First-principles data

When ordered Sn0.25Ge0.5Si0.25O2 (space group Immm, #71) (+1.5% uniaxial strain along [001]) is calculated with PBEsol, the cell length a is 5.824 angstrom, the unit-cell parameter b is 6.268 angstrom, the c lattice constant is 6.483 angstrom, the theoretical density is 5.895 g/cm3, the avg. NN distance rNN is 1.852 angstrom and the shortest Si–X distance (X in the first shell) is 1.764 angstrom.
We ran PBEsol on Ta2MoCo9 (space group R3m) (-1.6% biaxial strain in the (0001) plane) and found that its cell length a is 4.985 angstrom, its c lattice constant is 18.58 angstrom, its theoretical density is 12.31 g/cm3, its avg. NN distance rNN is 2.428 angstrom, its shortest Co–X distance (X in the first shell) is 2.361 angstrom and its longest Co bond length in the first coordination shell is 2.624 angstrom.
We ran r2SCAN on Ga3PAs2 (space group Cc, #9) (+0.75% biaxial strain in the (010) plane) and found that its cell length a is 6.899 angstrom, its unit-cell parameter b is 11.82 angstrom, its c lattice constant is 6.898 angstrom, its theoretical density is 4.884 g/cm3, its avg. NN distance rNN is 2.401 angstrom and its shortest P–X distance (X in the first shell) is 2.373 angstrom.
We ran PBEsol on BaSr2Ti3O9 (space group P-3m1, #164) (+2.25% biaxial strain in the (0001) plane) and found that its cell length a is 5.673 angstrom, its c lattice constant is 6.701 angstrom, its theoretical density is 5.336 g/cm3, its avg. NN distance rNN is 2.136 angstrom, its shortest O–X distance (X in the first shell) is 1.978 angstrom and its longest O bond length in the first coordination shell is 1.988 angstrom.
We ran PBEsol on LaAgPb5 (space group P4/mmm, #123) (+1.5% biaxial strain in the (001) plane) and found that its cell length a is 5.073 angstrom, its c lattice constant is 7.874 angstrom, its theoretical density is 10.51 g/cm3, its avg. NN distance rNN is 3.132 angstrom, its shortest La–X distance (X in the first shell) is 3.434 angstrom and its longest La bond length in the first coordination shell is 3.937 angstrom.
When SrPbSn2O6 (space group P4/mmm) is calculated with r2SCAN, the cell length a is 4.074 angstrom, the c lattice constant is 8.149 angstrom, the theoretical density is 7.714 g/cm3 and the avg. NN distance rNN is 2.203 angstrom.
We ran r2SCAN on HfSnS4 (space group I-4m2, #119) and found that its cell length a is 4.995 angstrom, its c lattice constant is 12.18 angstrom, its theoretical density is 4.650 g/cm3 and its avg. NN distance rNN is 2.511 angstrom.
When NiBi2 (space group C2/m, #12) is calculated with PBE, the cell length a is 13.07 angstrom, the unit-cell parameter b is 4.104 angstrom, the c lattice constant is 5.558 angstrom, the theoretical density is 10.81 g/cm3, the avg. NN distance rNN is 2.715 angstrom and the lattice parameter β (conventional cell) is 100.7 °.